Calculated properties

clean Ta(110) surface, O atom (bonded to 3 Ta of the surface) of reacted OH (split into O (on Ta) and H (on Ta)), adsorption density 0.81 nm⁻² / RPBE ΔSCF on r2SCAN+rVV10 geometries (remark: other products may be lower) / binding energy of the O 1s photoemission line (zero at the Fermi level, calibrated using one measured line) 530.56 eV
amorphous gallium zinc oxide with an atomic Ga:Zn ratio of 5:1, Ga atom (bonded to 5 O at 1.87 to 2.18 Å), pristine structure from quench run 4 / r2SCAN with semicore states (remark: such values missed their lab check; a learned potential made the glass) / ⁷¹Ga quadrupole coupling C_Q (eQV_zz/h) 24.7 MHz
CdTe, v$_\text{Te}$–As$_\text{Te}$ complex, most favourable atomic arrangement for each defect charge / HSE06 (remark: not checked against measurements) / hydrostatic strain-induced shift in formation energy for charge state q = +1 at ΔV/V = -1.5%, with E$_F$ at the valence band maximum 62 meV / hydrostatic strain-induced shift in formation energy for charge state q = +1 at ΔV/V = +1.5%, with E$_F$ at the valence band maximum -67 meV / ΔE$_f$ at -2% biaxial strain in the (001) plane, lowest-energy defect orientation, q = +1, E$_F$ = E$_{VBM}$ 95 meV / ΔE$_f$ at +2% biaxial strain in the (001) plane, lowest-energy defect orientation, q = +1, E$_F$ = E$_{VBM}$ 10 meV / ΔE$_{form}$ (-1% strain, uniaxial stress ∥ [110], q = +1, E$_F$ at VBM, most stable orientation) 51 meV / ΔE$_{form}$ (+1% strain, uniaxial stress ∥ [110], q = +1, E$_F$ at VBM, most stable orientation) 4 meV
clean (10$\bar{1}$0) surface of GaN, C atom (bonded to 3 H and Al; one of 2 alike) of intact adsorbed AlMe2(OiPr), adsorption density 1.01 nm⁻² / r2SCAN ΔSCF on r2SCAN+rVV10 geometries (remark: its lab check passed, but had no case like this; at best metastable, as a reacted form is lower) / E$_B$(C 1s) (adsorbate-free surface E$_{vac}$ = 0, calibrated to one experimental line) 287.77 eV
bare α-Al2O3(0001), reaction AlCl3(DME)* + 3 H* (on O) → Al vacancy holding 3 H + AlCl3(DME)(g) (DME = 1,2-dimethoxyethane) at a top Al atom (originally bonded to 3 O), 1.37 nm² cell / HSE06-D3(BJ)//r2SCAN+rVV10 (remark: not checked against measurements; a state may be metastable) / energy change on desorption of the etch product 3.80 eV
reaction Ti(N(CH3)2)3(Cp)* → Ti(cyclo[CCHCHCHCH])(N(CH3)2)3* + H* on Si-terminated C54-TiSi2(111) precovered with 8.8 Cl per nm², slab area 1.82 × 10⁻¹⁴ cm² per cell / optB88-vdW//rev-vdW-DF2 (remark: the same calculation in rev-vdW-DF2 missed its lab check on clean surfaces' barriers; the surface itself rearranges; counts from the reactant's rearranged layer; the top may be too high, as its layer is in a higher form than the reactant's; may include a further rebuilding of the surface) / transition-state energy referenced to the vapour-phase reactant 1.93 eV
F-43m SiGe containing 3.7×10²⁰ cm⁻³ of Se_Ge defects (1.56% of Ge sites), ordered alloy, neutral dopants in a periodic supercell, undoped r2SCAN lattice parameters / r²SCAN (remark: not checked against measurements) / mean lattice strain Δa/a on cell relaxation 0.052 % / linear lattice strain per unit dopant concentration 1.41 Å3 / calculated bandgap shift caused solely by the dopants' lattice strain 0.002 eV
4-atom Sn cluster on single-layer hexagonal BN, lowest-energy geometry found, no chemical reaction with the support / r2SCAN+rVV10 (remark: this method missed its lab check) / energy gain per atom on clustering of isolated adatoms (positive if clustering is favorable) 1.91 eV / adatom detachment energy (one atom, final state an isolated adatom) 3.19 eV / average binding energy per atom of the supported cluster, free-atom reference (positive = bound) 2.46 eV / fragmentation energy, N → 2 + 2 atoms, both fragments adsorbed 3.96 eV
single Au adatom on 1L-MoSe$_2$ / rev-vdW-DF2 (remark: the same calculation in r2SCAN+rVV10 missed its lab check on barriers) / E$_a$ for hopping along the fast-diffusion direction 0.057 eV
HfZrO$_4$ in Pc, No. 7, v$_\text{Zr}$–v$_\text{O}$ complex, 2Hf+1Zr-coordinated O site (mean 2.11 Å), net spin polarization 0 μB in the +2 charge state and 1 μB in the +1 charge state, +2 state taken in its metastable configuration / r²SCAN (remark: a lower electronic state was found; one charge would lose its carrier to a band; one vibration describes it poorly; from an extrapolated curve; such values missed their lab check) / Huang–Rhys factor in charge state +2, starting from the geometry of charge state +1 16
low-cristobalite SiO$_2$(101) (single-silanol coverage: 4.9 nm⁻²), band of the symmetric C-H stretch of CH3 bonded to N (6 modes per cell) at the reacting site after the step Mg-O-H* + Hf(NMe2)4 → Mg-O-Hf(NMe2)3* + HNMe2 (earlier: MgCp2 binds at O-H and loses Cp as CpH, then H2O replaces the grafted group's Cp with OH, releasing CpH), computational cell 1.6 nm² in area / r2SCAN+rVV10 (remark: not checked against measurements; the product may have lower forms) / out-of-plane IR intensity per cell 160 km/mol
Si, In$_\text{Si}$–Au$_\text{Si}$ complex, charge -1, spin 1/2, about Cs symmetry, nucleus: In with 3 Si at 2.53 to 2.54 Å and 1 Au at 2.74 Å, part of the defect, 3.84 Å from the atom with the most spin / PBEsol on HSE06 geometries / N↑ − N↓ in the atom's Voronoi cell 0.014 electrons